Relaxed structures from a DFT study of the Ga vacancy at the perfect screw dislocation in GaAs (F-43m)

They can include metastable forms and reference structures, such as a clean host or a free molecule. Learned potentials proposed many of the starting structures, and made any amorphous part.

The defect in the dipole's cell (As288Ga287, charge +2, net moment 1 μB), relaxed in r2SCAN:
575
Lattice="21.2493 -19.6576 2.0034 20.655 19.6576 -2.0062 0 0 16.0337" pbc="T T T"
Ga 30.109 10.24 -0.984
As 27.779 9.469 -0.767
Ga 13.834 6.892 -0.67
As 13.837 9.347 -0.741
As 25.471 6.19 -0.567
Ga 16.15 10.181 -0.596
Ga 23.124 10.26 -0.577
As 16.145 12.637 -0.561
Ga 25.429 13.557 -0.606
As 18.511 6.126 -0.503
Ga 20.822 6.965 -0.488
As 20.809 9.422 -0.535
As 23.112 12.719 -0.516
Ga 18.454 13.476 -0.479
Ga 18.542 3.673 -0.35
As 18.427 15.931 -0.329
Ga 20.727 16.782 -0.304
As 14.19 -0.499 0.048
Ga 16.432 0.384 -0.031
Ga 23.301 0.447 -0.006
Ga 40.703 0.399 0.029
As 20.648 19.233 -0.031
Ga 5.782 0.483 0.109
As 25.721 -3.641 0.414
Ga 14.122 -2.95 0.39
As 5.683 2.924 0.388
Ga 35.963 3.611 0.414
Ga 28.057 -2.846 0.535
As 33.647 2.756 0.586
Ga 7.999 3.696 0.625
As 11.852 -3.876 0.695
As 8.005 6.163 0.742
Ga 11.811 -6.292 0.772
As 30.394 -6.944 0.855
Ga 31.296 6.958 0.895
As 10.33 9.402 0.992
As 31.292 9.416 0.968
As 9.458 -6.962 1.111
Ga 10.325 6.941 1.072
Ga 32.689 -6.108 1.212
As 28.961 6.226 1.191
Ga 12.657 10.185 1.213
As 32.636 -3.612 1.332
As 12.725 2.787 1.337
Ga 26.617 10.278 1.28
Ga 29.007 3.795 1.382
As 15.015 6.093 1.378
Ga 24.306 6.998 1.449
As 17.32 9.381 1.424
As 24.296 9.456 1.411
As 26.614 12.742 1.353
Ga 14.968 13.461 1.426
Ga 7.039 -2.766 1.519
Ga 15.028 3.635 1.528
As 21.993 6.159 1.523
Ga 17.328 6.924 1.478
Ga 19.633 10.217 1.47
As 19.62 12.673 1.519
Ga 21.929 13.513 1.511
As 4.737 -3.638 1.576
Ga 34.983 -2.906 1.584
As 26.686 2.939 1.597
As 10.713 -0.563 1.665
As 19.718 2.854 1.689
Ga 22.02 3.703 1.676
As 21.893 15.968 1.672
As 34.792 -0.47 1.943
Ga 12.946 0.373 1.927
As 17.515 -0.447 2.036
As 24.489 -0.371 2.049
Ga 2.271 0.436 1.999
Ga 19.81 0.407 1.99
Ga 37.145 0.373 2.02
As 6.955 -0.329 2.093
Ga 26.807 0.514 2.065
As 19.994 -16.807 2.293
Ga 22.298 -15.956 2.308
As 22.22 -3.675 2.307
Ga 17.574 -2.901 2.288
As 15.272 -3.746 2.411
Ga 24.529 -2.824 2.363
As 37.141 2.816 2.38
Ga 4.526 3.729 2.409
As 22.277 -13.5 2.451
Ga 17.619 -12.742 2.491
Ga 24.588 -12.665 2.525
As 17.618 -10.28 2.548
Ga 19.932 -9.44 2.501
As 19.929 -6.979 2.454
Ga 15.279 -6.202 2.545
Ga 22.24 -6.136 2.462
As 15.303 -13.582 2.583
As 24.588 -10.204 2.559
As 26.906 -6.908 2.623
Ga 10.61 -2.91 2.615
Ga 26.901 -9.365 2.693
As 29.253 -3.633 2.666
As 9.173 3.015 2.727
Ga 32.341 3.605 2.739
Ga 12.967 -9.473 2.756
As 12.969 -7.022 2.773
Ga 29.234 -6.1 2.808
As 32.462 6.078 2.821
Ga 30.113 10.246 3.028
Ga 9.073 0.61 3.07
As 30.138 2.573 3.11
As 11.519 6.11 3.142
As 33.906 -7.017 3.197
Ga 8.287 -6.098 3.18
Ga 11.521 3.642 3.238
Ga 13.836 6.921 3.339
Ga 27.802 6.989 3.255
As 13.826 9.383 3.265
As 27.787 9.452 3.25
As 8.311 -3.626 3.357
Ga 31.507 -2.759 3.419
As 25.475 6.187 3.442
Ga 16.145 10.194 3.409
Ga 23.118 10.253 3.431
As 16.135 12.651 3.441
Ga 25.423 13.548 3.395
As 18.502 6.115 3.504
Ga 20.814 6.957 3.518
As 20.804 9.414 3.472
As 23.108 12.711 3.489
Ga 18.447 13.485 3.529
As 36.195 -3.742 3.562
Ga 3.539 -2.835 3.638
As 16.219 2.813 3.592
Ga 25.496 3.73 3.597
Ga 38.498 -2.905 3.688
As 23.191 2.889 3.698
Ga 18.529 3.658 3.657
As 18.415 15.941 3.676
Ga 20.716 16.79 3.706
As 38.425 -0.452 3.941
As 3.381 -0.394 3.986
As 20.988 -0.419 4.01
Ga 16.27 0.374 3.98
Ga 23.274 0.44 3.99
Ga 40.722 0.401 3.994
As 20.625 19.24 3.984
As 13.941 -0.478 4.077
As 28.074 -0.347 4.076
Ga 5.649 0.44 4.071
Ga 33.668 0.37 4.088
As 23.472 -16.772 4.289
Ga 18.803 -16.003 4.323
As 18.743 -3.722 4.305
Ga 21.045 -2.871 4.281
As 25.689 -3.65 4.424
Ga 14.077 -2.924 4.397
As 5.705 2.909 4.397
Ga 35.948 3.631 4.441
As 18.789 -13.545 4.476
As 25.756 -13.473 4.536
Ga 21.102 -12.702 4.462
As 21.099 -10.242 4.508
Ga 23.413 -9.406 4.547
As 16.451 -7.02 4.534
As 23.407 -6.943 4.492
Ga 18.76 -6.18 4.452
Ga 27.992 -2.783 4.528
As 31.316 -0.416 4.468
Ga 14.129 -12.776 4.634
Ga 16.449 -9.479 4.568
Ga 25.724 -6.112 4.588
As 33.635 2.801 4.619
Ga 28.07 -12.655 4.709
As 14.138 -10.318 4.709
As 28.072 -10.202 4.718
As 11.743 -3.659 4.681
Ga 7.993 3.833 4.686
Ga 11.757 -6.145 4.773
As 7.984 6.256 4.765
Ga 30.399 -9.424 4.948
As 30.406 -6.969 4.867
Ga 31.272 6.92 4.881
As 10.335 9.412 5.003
As 31.282 9.388 4.972
As 9.449 -6.946 5.127
Ga 10.33 6.954 5.079
Ga 32.751 -6.27 5.193
Ga 29.042 3.552 5.156
As 28.978 6.066 5.181
As 32.786 -3.849 5.266
Ga 12.66 10.188 5.251
Ga 26.607 10.28 5.278
As 12.719 2.736 5.375
As 15.008 6.076 5.381
As 17.317 9.378 5.426
As 24.291 9.45 5.418
As 26.599 12.737 5.361
Ga 14.973 13.45 5.446
Ga 7.057 -2.809 5.494
Ga 15.025 3.611 5.544
As 21.988 6.157 5.529
Ga 17.322 6.917 5.484
Ga 24.3 6.991 5.45
Ga 19.631 10.217 5.475
As 19.622 12.676 5.522
Ga 21.934 13.519 5.516
As 4.742 -3.654 5.576
Ga 35.052 -2.941 5.588
As 26.68 2.896 5.586
Ga 9.037 0.557 5.677
As 19.712 2.853 5.694
Ga 22.015 3.701 5.678
As 21.904 15.977 5.672
As 35.065 -0.491 5.897
Ga 26.734 0.448 5.926
As 17.511 -0.457 5.981
As 6.827 -0.387 6.023
As 24.428 -0.392 6.025
Ga 2.266 0.438 6.041
Ga 19.796 0.403 5.961
Ga 37.322 0.381 5.993
Ga 12.851 0.331 6.141
As 19.991 -16.809 6.292
Ga 22.295 -15.963 6.308
As 22.206 -3.685 6.323
Ga 17.562 -2.907 6.282
As 15.262 -3.758 6.391
Ga 24.509 -2.835 6.373
As 37.171 2.813 6.375
Ga 4.523 3.728 6.39
As 22.278 -13.506 6.456
Ga 17.615 -12.737 6.503
Ga 24.589 -12.668 6.534
Ga 19.928 -9.442 6.513
As 19.923 -6.982 6.468
Ga 15.273 -6.215 6.54
Ga 22.234 -6.144 6.475
As 15.301 -13.57 6.608
As 17.616 -10.278 6.561
As 24.583 -10.212 6.566
As 26.896 -6.937 6.628
As 29.225 -3.678 6.629
Ga 12.953 -9.488 6.728
Ga 26.901 -9.395 6.696
As 12.955 -7.029 6.719
As 9.167 2.871 6.66
Ga 29.217 -6.13 6.807
Ga 10.608 -3.011 6.827
Ga 32.417 3.631 6.754
As 32.45 6.1 6.835
As 31.653 -0.641 6.983
Ga 30.104 10.229 7.026
As 10.696 -0.586 7.088
As 11.504 6.101 7.146
Ga 8.266 -6.106 7.199
Ga 31.57 -3.054 7.196
Ga 11.476 3.639 7.213
Ga 27.794 6.974 7.189
As 27.781 9.436 7.228
As 33.906 -7.017 7.259
As 30.111 2.831 7.271
Ga 13.835 6.89 7.345
As 13.837 9.345 7.272
As 8.268 -3.648 7.396
As 25.475 6.173 7.437
Ga 16.15 10.179 7.419
Ga 23.12 10.261 7.436
Ga 25.426 13.56 7.406
As 18.508 6.126 7.513
Ga 20.819 6.965 7.525
As 20.806 9.423 7.48
As 16.146 12.636 7.452
As 23.109 12.721 7.499
Ga 18.454 13.477 7.537
As 36.209 -3.753 7.594
Ga 3.553 -2.825 7.638
As 16.241 2.819 7.608
Ga 25.504 3.716 7.585
Ga 38.506 -2.906 7.709
As 23.19 2.888 7.698
Ga 18.539 3.672 7.664
As 18.431 15.933 7.685
Ga 20.73 16.785 7.712
Ga 33.798 0.319 7.869
As 38.429 -0.457 7.989
As 3.477 -0.38 7.998
As 20.939 -0.418 8.014
As 27.786 -0.4 8.026
Ga 16.432 0.382 7.982
Ga 23.232 0.439 7.979
Ga 40.713 0.402 8.023
As 20.647 19.236 7.976
As 14.19 -0.501 8.063
Ga 5.782 0.483 8.124
As 23.466 -16.768 8.298
Ga 18.817 -15.992 8.329
As 18.721 -3.718 8.312
Ga 21.022 -2.87 8.288
Ga 30.006 0.542 8.328
As 25.7 -3.662 8.429
Ga 14.121 -2.953 8.406
As 5.682 2.923 8.404
Ga 35.966 3.61 8.437
As 18.798 -13.539 8.482
As 25.758 -13.473 8.547
Ga 21.108 -12.7 8.467
As 21.102 -10.243 8.515
As 16.436 -7.013 8.545
As 23.407 -6.95 8.5
Ga 18.747 -6.177 8.461
Ga 28.015 -2.818 8.523
Ga 14.117 -12.749 8.648
Ga 16.439 -9.472 8.578
Ga 23.414 -9.407 8.556
Ga 25.72 -6.117 8.592
As 33.661 2.735 8.599
Ga 7.999 3.695 8.642
As 14.119 -10.284 8.719
As 28.073 -10.186 8.744
As 11.851 -3.88 8.71
Ga 28.066 -12.636 8.753
Ga 11.808 -6.297 8.787
As 8.004 6.161 8.759
As 30.404 -6.957 8.875
Ga 31.287 6.96 8.897
Ga 30.406 -9.419 8.963
As 10.333 9.396 9.012
As 31.288 9.418 8.985
As 9.456 -6.97 9.125
Ga 10.325 6.936 9.09
Ga 32.72 -6.174 9.227
Ga 28.964 3.821 9.243
As 28.944 6.246 9.196
Ga 12.665 10.164 9.237
As 32.717 -3.7 9.318
Ga 26.618 10.276 9.271
As 12.726 2.786 9.355
As 15.014 6.094 9.396
Ga 24.306 6.995 9.447
As 17.319 9.381 9.442
As 24.297 9.454 9.42
As 26.614 12.74 9.358
Ga 14.978 13.444 9.449
Ga 7.037 -2.765 9.536
Ga 15.029 3.635 9.547
As 21.993 6.158 9.535
Ga 17.329 6.923 9.495
Ga 19.632 10.218 9.487
As 19.617 12.675 9.538
Ga 21.927 13.515 9.528
As 4.734 -3.636 9.592
Ga 35.04 -2.934 9.598
As 26.674 2.906 9.593
As 10.714 -0.564 9.682
As 19.716 2.853 9.705
Ga 22.018 3.701 9.683
As 21.89 15.97 9.692
As 34.923 -0.485 9.904
Ga 12.95 0.372 9.945
As 24.356 -0.394 10.034
Ga 2.271 0.438 10.013
Ga 19.799 0.407 10.009
Ga 26.624 0.444 9.968
Ga 37.236 0.376 10.009
As 17.508 -0.449 10.055
As 6.952 -0.33 10.11
As 19.998 -16.806 10.301
Ga 22.301 -15.954 10.32
As 22.199 -3.689 10.322
Ga 17.57 -2.902 10.307
As 15.269 -3.747 10.428
Ga 24.499 -2.838 10.366
As 37.173 2.817 10.386
Ga 4.526 3.73 10.424
As 22.278 -13.499 10.466
Ga 17.617 -12.743 10.508
Ga 24.589 -12.663 10.541
Ga 19.927 -9.445 10.518
As 19.92 -6.985 10.471
Ga 22.229 -6.146 10.479
As 15.303 -13.582 10.601
As 17.615 -10.283 10.564
As 24.589 -10.203 10.575
As 26.909 -6.907 10.637
Ga 15.277 -6.202 10.562
Ga 10.611 -2.91 10.63
Ga 26.903 -9.364 10.709
As 29.267 -3.631 10.652
As 9.172 3.014 10.744
Ga 32.481 3.655 10.718
Ga 12.963 -9.472 10.771
As 12.966 -7.022 10.789
Ga 29.239 -6.102 10.819
As 32.479 6.117 10.832
Ga 30.04 0.623 10.896
Ga 30.114 10.258 11.038
Ga 9.071 0.609 11.086
As 33.92 -7.045 11.228
Ga 8.287 -6.098 11.191
As 30.132 3.03 11.221
As 11.519 6.108 11.162
Ga 27.775 7.038 11.238
Ga 11.521 3.641 11.256
As 13.827 9.379 11.295
As 27.78 9.486 11.256
As 8.311 -3.626 11.371
Ga 31.577 -2.946 11.36
Ga 13.837 6.917 11.362
Ga 16.147 10.19 11.431
Ga 23.122 10.251 11.444
Ga 25.426 13.544 11.407
As 18.505 6.114 11.522
As 25.47 6.196 11.45
Ga 20.817 6.956 11.533
As 20.807 9.414 11.487
As 16.136 12.647 11.47
As 23.11 12.709 11.504
As 36.218 -3.758 11.589
As 16.222 2.814 11.611
Ga 25.489 3.741 11.571
Ga 18.447 13.484 11.551
Ga 38.517 -2.907 11.71
Ga 3.536 -2.834 11.656
As 23.19 2.894 11.71
Ga 18.533 3.658 11.676
As 18.413 15.94 11.707
Ga 20.714 16.79 11.73
As 38.454 -0.454 11.962
As 3.375 -0.393 12.005
As 20.972 -0.418 12.038
As 27.945 -0.32 11.954
Ga 16.275 0.376 12.004
Ga 23.246 0.447 12.011
Ga 33.954 0.378 12.035
Ga 40.743 0.402 12.015
As 20.62 19.24 12.016
As 13.946 -0.476 12.097
Ga 5.644 0.44 12.088
As 31.726 -0.578 12.224
As 23.473 -16.77 12.304
Ga 18.825 -15.995 12.336
As 18.743 -3.72 12.324
Ga 21.043 -2.871 12.301
As 25.699 -3.636 12.426
Ga 14.079 -2.921 12.415
As 5.703 2.909 12.414
As 18.799 -13.538 12.491
Ga 21.109 -12.696 12.478
As 21.104 -10.237 12.524
As 23.412 -6.937 12.506
Ga 18.761 -6.177 12.47
Ga 27.999 -2.764 12.49
Ga 36.006 3.645 12.451
As 25.756 -13.473 12.552
Ga 14.147 -12.753 12.649
Ga 16.456 -9.47 12.585
Ga 23.417 -9.399 12.563
As 16.453 -7.014 12.552
Ga 25.727 -6.099 12.598
As 33.706 2.792 12.602
Ga 28.07 -12.655 12.725
As 14.145 -10.301 12.726
As 28.072 -10.202 12.735
As 11.744 -3.654 12.697
Ga 7.992 3.833 12.702
Ga 11.759 -6.139 12.788
As 7.983 6.256 12.782
As 30.408 -6.971 12.882
Ga 31.296 6.961 12.898
Ga 30.398 -9.427 12.965
As 10.333 9.414 13.021
As 31.291 9.418 12.987
As 9.45 -6.936 13.143
Ga 10.329 6.955 13.096
Ga 32.76 -6.304 13.224
As 28.954 6.237 13.208
As 32.798 -3.886 13.301
Ga 28.933 3.802 13.253
Ga 12.657 10.191 13.28
Ga 26.606 10.288 13.299
As 12.72 2.737 13.393
As 15.01 6.075 13.402
As 17.32 9.376 13.446
As 24.292 9.452 13.435
As 26.599 12.742 13.379
Ga 7.057 -2.809 13.509
As 21.991 6.158 13.548
Ga 17.325 6.916 13.503
Ga 24.301 6.995 13.467
Ga 19.635 10.215 13.493
As 19.625 12.674 13.541
Ga 14.967 13.451 13.472
Ga 21.937 13.517 13.533
As 4.743 -3.657 13.591
Ga 35.069 -2.96 13.608
As 26.653 2.948 13.599
Ga 15.027 3.61 13.563
Ga 9.036 0.557 13.693
As 19.72 2.854 13.715
Ga 22.022 3.704 13.697
As 21.905 15.975 13.692
As 35.139 -0.504 13.944
Ga 26.732 0.507 13.906
As 17.521 -0.452 14.009
As 6.825 -0.387 14.039
As 24.45 -0.378 14.037
Ga 19.81 0.406 13.999
Ga 37.382 0.379 14.033
Ga 2.263 0.437 14.065
Ga 12.851 0.333 14.159
As 20.002 -16.807 14.31
Ga 22.302 -15.959 14.326
As 22.222 -3.673 14.339
Ga 17.568 -2.902 14.302
As 15.267 -3.751 14.41
Ga 24.531 -2.827 14.385
As 37.193 2.814 14.397
Ga 4.523 3.728 14.408
As 22.282 -13.502 14.473
Ga 17.632 -12.726 14.519
Ga 19.937 -9.433 14.53
As 19.932 -6.973 14.484
Ga 22.243 -6.133 14.49
As 15.321 -13.558 14.619
Ga 24.592 -12.663 14.551
As 17.625 -10.268 14.577
As 24.586 -10.206 14.583
As 26.897 -6.928 14.64
Ga 15.279 -6.206 14.558
As 29.211 -3.661 14.624
Ga 12.964 -9.469 14.745
Ga 26.903 -9.388 14.712
As 12.961 -7.015 14.736
As 9.166 2.871 14.676
Ga 32.513 3.66 14.715
Ga 29.217 -6.122 14.817
Ga 10.609 -3.009 14.844
As 31.71 -0.611 14.759
As 32.468 6.122 14.843
As 10.695 -0.584 15.105
Ga 8.267 -6.103 15.216
Ga 31.538 -3.035 15.183
As 30.134 3.065 15.238
Ga 11.475 3.64 15.23
As 11.504 6.103 15.163
As 33.897 -7.01 15.302
Ga 27.779 7.02 15.259
As 8.269 -3.645 15.413
Ga 29.824 0.712 15.421
As 36.19 -3.753 15.634
As 16.244 2.819 15.626
Ga 25.498 3.737 15.624
Ga 38.491 -2.905 15.738
Ga 3.555 -2.828 15.656
As 23.196 2.892 15.725
Ga 33.823 0.375 15.866
As 3.478 -0.382 16.018
As 20.988 -0.408 16.046
As 38.415 -0.459 16.053
As 27.818 -0.389 16.061
As 23.465 -16.768 16.319
Ga 18.833 -15.986 16.349
As 18.736 -3.709 16.329
Ga 21.041 -2.861 16.307
As 18.806 -13.533 16.5
Ga 21.115 -12.694 16.485
As 21.108 -10.236 16.533
As 23.417 -6.938 16.516
Ga 18.757 -6.169 16.477
As 25.759 -13.472 16.564
Ga 16.449 -9.463 16.595
Ga 23.421 -9.399 16.574
As 16.445 -7.004 16.562
Ga 25.732 -6.104 16.609
Ga 14.138 -12.733 16.66
As 14.128 -10.271 16.733
Ga 28.066 -12.632 16.769
As 28.072 -10.182 16.76
Ga 30.404 -9.41 16.977
